DFT results

DFT-PBE predicts that CuFeOSe (P3m1) (remark: not the ground state) has an average volume per atom of 15.7 Å³/atom.